Simulation summary

Task: estimate the DD-PBE0 result for Cl_i in a-In-Ga-Zn-O (In:Ga:Zn = 3:2:1) (site where it sits as a chloride ion in charge state -1, Cl bonded to Zn at 2.29 Å and Ga at 2.57 Å, EF at the CBM, relative to ½Cl2) (remark: a learned potential made the glass; not checked against measurements; one site in one model).
Answer: formation energy of the defect in the -1 charge state -0.18 eV

Q: What does DD-PBE0 on HSE06 geometries give for interstitial Ga in InGaZnO4 in P2/m (Ga and Zn ordered in rows, charge +2, spin 1/2, about Cs symmetry, nucleus: O with 1 Ga at 1.91 Å, 1 Zn at 2.08 Å and 2 In at 2.22 Å, 2.96 Å from the atom with the most spin, mean of 2 alike) (remark: this charge is never the stable one)?
A: The isotropic hyperfine interaction with the oxygen-17 nucleus is -88.2 MHz, the uniaxial hyperfine constant b of the oxygen-17 nucleus (A∥ = a + 2b) is -12.6 MHz, the CQ(¹⁷O) is -2.67 MHz and the atomic spin population (Voronoi partitioning) is 0.084 electrons.

Q: What does rev-vdW-DF2//r2SCAN+rVV10 give for the reaction [C2H5O]* + Ru(EtCp)(dmpd) → dmpd* + [C2H5O]Ru(EtCp) (Ru(EtCp)(dmpd) = (2,4-dimethylpentadienyl)(ethylcyclopentadienyl)ruthenium) at a full inhibitor layer of ethanol (bound by EtOH → C2H5O* + ½ H2; 6.7 per nm²) on clean TiN(100) (1.78 nm² periodic slab model) (remark: not checked against measurements; from a constrained structure, not a true saddle; its electronic state is in doubt)?
A: The transition-state level, with the zero of energy at the separated reactants is 6.21 eV and the activation energy from the adsorbed state is 6.69 eV.

Task: estimate the optB88-vdW//rev-vdW-DF2 result for the reaction AlH(CH3)2* → Al(CH3)2* + H* on Al/Sc-terminated Al3Sc(111) precovered with 16.4 Al per nm² (1.16 nm² cell) (remark: the same calculation in rev-vdW-DF2 missed its lab check on clean surfaces' barriers; the barrier may be too high, as the path starts above the reactants' lowest state; counts from the reactant's rearranged layer).
Answer: transition-state energy referenced to the vapour-phase reactant -1.14 eV

Q: What does r2SCAN give for an O atom (bonded to 1 In, 1 Ga and 2 Zn; 3.28 Å from the defect) at interstitial H (charge -1; as H on metal; nearest metals Zn at 1.6 Å, Zn at 1.7 Å, In at 2.7 Å, In at 3.4 Å and Ga at 3.6 Å) in amorphous In-Ga-Zn oxide (In:Ga:Zn = 5:1:6) (remark: not checked against measurements; a learned potential made the glass; usually not the lowest form at this charge; includes a lasting rearrangement of the glass; without the cell's charged background, about 0.2 eV higher per unit of positive charge; with the core hole its sign may differ)?
A: The initial-state O 1s core-level binding energy shift relative to the O average in the defect-free film is 0.27 eV and the O 1s BE shift (initial state only, same atom, defective minus pristine) is 0.12 eV.

Task: estimate the r2SCAN molecular dynamics result for a PKA on the Al sublattice of AlN (aluminum nitride) in P6_3mc, hexagonal (wurtzite, PKA bonded to 4 N, 192-atom supercell at 0 K, recoil direction [0.91 -0.22 -0.69 -1], 48° from the direction to a bonded neighbor, impact parameter 0.9 Å with the N atom 4.3 Å ahead).
Answer: peak kinetic energy of the most energetic secondary recoil for a primary recoil of 11.9 eV 1.0 eV, peak kinetic energy of the most energetic secondary recoil for a primary recoil of 14.3 eV 2.0 eV, peak kinetic energy of the most energetic secondary recoil for a primary recoil of 17.2 eV 1.7 eV, peak kinetic energy of the most energetic secondary recoil for a primary recoil of 20.6 eV 1.7 eV, peak kinetic energy of the most energetic secondary recoil for a primary recoil of 24.8 eV 2.1 eV and peak kinetic energy of the most energetic secondary recoil for a primary recoil of 29.7 eV 2.8 eV

Task: estimate the r2SCAN-D4//PBE0-D3(BJ) result for the gas-phase reaction SiEtCl3 → SiEtCl2 + Cl.
Answer: BDE_298 455.5 kJ mol⁻¹

Task: estimate the r2SCAN+SOC + Boltzmann transport with a constant mean free path result for δ-Ni3Sb (after r2SCAN structural relaxation, unit cell with a < c < b) (remark: not checked against measurements).
Answer: transverse Lorentz-force magnetoresistance Δρ/ρ (mean over three axes, B × MFP = 100 T nm) 1.6 %, transverse Lorentz-force magnetoresistance Δρ/ρ (mean over three axes, B × MFP = 1000 T nm) 38 %, orbital Δρ/ρ (B ∥ I, three-axis average, Bℓ = 100 T nm) 0.80 % and orbital Δρ/ρ (B ∥ I, three-axis average, Bℓ = 1000 T nm) 16 %

Task: estimate the rev-vdW-DF2 result for an ordered monolayer of the thiol C4H10S (R-SH → RS* + H*, R = butyl, H* on a surface anion) on clean anatase TiO2(101) surface (2.58 molecules/nm², 1 per cell) (remark: protons moved, so the layer isn't quite the equation's product).
Answer: N_gauche in the tails 0 per cell, mean count of surface attachment bonds 1 per molecule and S–Ti adsorption bond length (S of the molecule, Ti of the surface) 2.72 Å

Task: estimate the HSE06 result for the Al_Si–Vac_N center in Si2N2O in Cmc2_1, orthorhombic (charge -1, spin 1/2, about C1 symmetry, nucleus: Si with 1 O at 1.63 Å and 3 N at 1.70 to 1.73 Å, 2.95 Å from the atom with the most spin) (remark: the isotropic part lacks core polarization).
Answer: ²⁹Si isotropic hf coupling (Axx + Ayy + Azz)/3 -29.8 MHz and axial component b of the ²⁹Si hyperfine tensor (A∥ = a + 2b) -2.12 MHz

Task: estimate the scalar-relativistic Hartree-Fock result for a neutral Be atom interacting with a neutral As atom in vacuum (lowest potential curve found, separated-atom asymptote set to zero) (remark: not checked against measurements).
Answer: energy relative to the separated atoms at R = 0.35 Å 776.4 eV, energy relative to the separated atoms at R = 0.4 Å 570.1 eV, energy relative to the separated atoms at R = 0.45 Å 422.6 eV, energy relative to the separated atoms at R = 0.5 Å 313.5 eV, energy relative to the separated atoms at R = 0.6 Å 177.0 eV and energy relative to the separated atoms at R = 0.7 Å 105.9 eV

Task: estimate the RPBE on rescaled r2SCAN geometries result for a self-supporting film (orientation (111), thickness 0.74 nm) of NiAl intermetallic in Pm-3m, cubic (conduction along [10-1] at 300 K, ordered array of 7.1 nitrogen adatoms per nm² on the upper face of 9 atomic layers ending in aluminum on both sides) (remark: not checked against measurements).
Answer: width-normalized ballistic conductance at ΔEF = -0.2 eV 3.34 G₀/nm, width-normalized ballistic conductance at ΔEF = -0.1 eV 4.31 G₀/nm, width-normalized ballistic conductance at ΔEF = +0.1 eV 4.62 G₀/nm and width-normalized ballistic conductance at ΔEF = +0.2 eV 4.39 G₀/nm

Q: What does PBE0-D3(BJ)//ωB97X-D3(BJ) give for the gas-phase electron-impact dissociative ionization e + WF(OH) → WF⁺ + OH + 2e (remark: not checked against measurements; a ground state's spin is unsure)?
A: The thermochemical threshold at 0 K is 13.14 eV.

Q: What does ωB97M-V/SMD//B3LYP-D4 give for OH⁻-mediated Si–N bond breaking in the Si(OH)2F-NHSiH3 cluster model of silicon nitride in water (microsolvated by 3 extra waters, 1 mol/L etchant, associative route) (remark: this method missed its lab check)?
A: The reactant-complex free energy at 25 °C, referenced to the free reactants is -19.6 kJ mol⁻¹, the Gibbs activation energy ΔG‡ of TS1 measured from the separate reactants (2 H transfers with formation of the Si-O bond, 25 °C) is 30.1 kJ mol⁻¹, the ΔG(INT1, adduct) at 25 °C relative to separated reactants is -22.5 kJ mol⁻¹, the ΔG(separated reactants → TS2) at 25 °C (H transfer) is 16.0 kJ mol⁻¹, the G(INT2, adduct) − G(separated reactants) at 25 °C is 11.1 kJ mol⁻¹ and the ΔG(INT3, adduct) vs. separated reactants at 25 °C is -11.5 kJ mol⁻¹.

Q: What does transition-state theory on rev-vdW-DF2//r2SCAN+rVV10 give for the reaction O-SiMe3* + H2O → O-H* + SiMe3(OH) (inhibitor's displacement; following O-H* + SiMe3(NMe2) → O-SiMe3* + HNMe2; the grafted Si is bonded to one O of the surface) on α-cristobalite SiO2(101) with 4.9 single silanols per nm² (1.63 nm² cell) (remark: not checked against measurements)?
A: The log10 of the gas-surface reaction rate in s⁻¹ per free site at a reactant gas pressure of 1 Torr and 100 °C is -13.0, the log10 of the gas-surface reaction rate in s⁻¹ per free site at a reactant gas pressure of 1 Torr and 200 °C is -10.0, the log10 of the gas-surface reaction rate in s⁻¹ per free site at a reactant gas pressure of 1 Torr and 300 °C is -8.0, the log10 of the gas-surface reaction rate in s⁻¹ per free site at a reactant gas pressure of 1 Torr and 400 °C is -6.6, the log10 of the rate constant in s⁻¹ from the adsorbed state at 100 °C is -9.7 and the log10 of the rate constant in s⁻¹ from the adsorbed state at 200 °C is -5.2.

Task: estimate the RPBE//r2SCAN+rVV10 result for the reaction PH3(g) + Cl* → PH2* + HCl(g) (exchange with a surface group; the two bonds swap partners) at a surface Ge atom on Cl/Ge(111) (1.25 nm² simulation cell) (remark: not checked against measurements; a higher saddle may lie on the way; the saddle covers only a later part of the step).
Answer: activation barrier relative to the adsorbed state 2.12 eV, ΔE‡ measured from the infinitely separated reactants 2.18 eV, Eb,rev referenced to the adsorbed products 1.91 eV and effective energy barrier including the desorption step (largest climb from any state to any later state) 2.18 eV

Q: What does r2SCAN give for O_i in Mo3Al intermetallic in Pm-3n, cubic (most favorable position, O surrounded by 1 Al and 3 Mo atoms)?
A: The closest O-Al contact is 1.72 Å, the closest O-Mo contact is 1.97 Å and the O offset from the nearest ideal Al position is 1.42 Å.

Q: What does r2SCAN+rVV10 give for one Cu atom on free-standing pristine graphene, at 4% biaxial tension (at the transition state for passing through)?
A: The out-of-plane distance from the center plane of the sheet is 0.12 Å, the Bader charge of Cu is 0.74 e, the Hirshfeld-partitioned spin magnetization on Cu is 0.30 μ_B, the M_tot is 1 μ_B, the shortest Cu–C distance d_min is 1.81 Å and the sheet distortion energy (E_dist) is 10.10 eV.

Q: What does ωB97M-V/C-PCM//B3LYP-D4 give for the aqueous reaction CH3C(O)OOH + SiH(GeH3)(SiH3)2 → CH3COOH + SiH(GeH3)(SiH3)(OSiH3) (undissociated molecules at 1 mol/L in pure water, no explicit solvent) (remark: checked against only a few measurements)?
A: The G(products) − G(reactants) at 25 °C is -483.1 kJ mol⁻¹.

Q: What does r2SCAN give for the asymmetric 55° intergranular boundary (-11 7 4 1)/(-3 4 -1 -6) in Ru (hcp) (remark: not checked against measurements)?
A: The interfacial energy of the grain boundary is 2.19 J m-2.

Q: What does PBE0-D3(BJ)//ωB97X-D3(BJ) give for electron-impact cracking of AsOCl3 gas to AsCl3⁺ + O + 2e⁻ (remark: not checked against measurements)?
A: The thermochemical threshold at 0 K is 13.13 eV.

Task: estimate the PW6B95-D3(BJ)//ωB97X-D3(BJ) result for the gas-phase reaction MoOCl4 + HOSiH2OSiH2OH → MoO(OSiH2OSiH2OH)Cl3 + HCl (second reactant: a molecular model of a pair of neighbouring silanols; surface modeled: silica) (remark: not checked against measurements; a proton relay through the neighboring OH wasn't searched, and can be far lower).
Answer: ΔH‡(298 K) relative to separated reactants on the singlet surface -0.2 kJ mol⁻¹

Task: estimate the PBE0-D3(BJ)//ωB97X-D3(BJ) result for the gas-phase dissociative electron attachment e⁻ + CF3COMe → CF3⁻ + CH3CO (parent molecule: 1,1,1-trifluoroacetone) (remark: not checked against measurements).
Answer: thermochemical threshold at 0 K 1.95 eV

Task: estimate the HSE06 result for the C_Si–Pt_Si center in diamond cubic Si in Fd-3m, cubic (charge -1, spin 1/2, about Cs symmetry, nucleus: Si with 4 Si at 2.35 to 2.39 Å, 5.44 Å from the atom with the most spin).
Answer: atomic spin population (Voronoi partitioning) 0.018 electrons, integrated s spin density inside the atomic PAW sphere 0.004 electrons and integrated p spin density inside the atomic PAW sphere 0.007 electrons